DFT results

In(C$_3$H$_4$N$_2$)(OH)(H$_2$O)$_4$²⁺ (aq), octahedral, singlet, ligand bound by 1 ring N, protonated at ring N; ligand, in any protonation state: pyrazole by ωB97M-V/SMD//B3LYP-D4 with no outer waters → E$_{HOMO}$ -10.083 eV, lowest unoccupied MO energy (orbital may be spatially diffuse) 0.040 eV, Gibbs energy of solvation in a continuum solvent -886.2 kJ mol⁻¹, μ about the COM 9.29 D